crystal & space group & case & functional & remark & result \\
\hline
YbCeSe3 & Cmcm & (100) surface, 6.0 Å film & PBEsol & - & ionization energy 4.8 eV \\
Ga7N4P3 & R3m & silicon substitutional on phosphorus (site 2 of 3), doped with 16.7% silicon & HSE06 & - & calculated gap between filled and empty levels 0.000 eV \\
Sc3PtNi2(101) slab & P4/mmm & thickness t = 12.0 Å & HSE06 & - & work function 3.4 eV \\
Mn2FeAl & Fm-3m & - & mBEEF & not the ground state & net magnetic moment 1.9 μB/atom \\
CaNb2Ru3 & P4/mmm & manganese substitutional on ruthenium (14-fold site), 1-in-12 replacement & r²SCAN & - & density of states within about 0.4 eV of the Fermi level 0.440 states/eV per atom \\
Pd4Ni5(110) slab & I4/mmm & thickness t = 11.0 Å & r²SCAN & - & net magnetic moment 0.6 μB/atom \\
Pd2AgZn & P4/mmm & gallium substitutional on zinc, doped with 12.5% gallium & r²SCAN & - & density of states within about 0.4 eV of the Fermi level 0.240 states/eV per atom \\
Hf4ZrS5Se5 & P3m1 & Te substituting for S (site 2 of 5), 1 in 15 & HSEsol & - & calculated widest gap near the Fermi level 0.963 eV; calculated gap between filled and empty levels 0.963 eV \\